DFT results

1. orthorhombic GeS: r2SCANh (remark: of the electrons alone, at long wavelengths) RI 2.94, Δn 0.181 [lab value: refractive index 3.5 (single crystal, 298 K, zero-frequency limit, electronic part only)]